Calculated properties

compound, symmetry, system, functional, remark, energy ΔE above the bulk crystal at T = 0 K with Al metal as the reservoir for atoms in excess of stoichiometry [eV atom⁻¹], 0 K surface excess energy per nominal area with a metallic Al reservoir for off-stoichiometric atoms [J/m^2]
PtAl₂, Fm3̄m, "freestanding 0.79 nm (100) film, 5-layer slab, Al-terminated on both sides", r²SCAN, not checked against measurements, 0.379, 1.39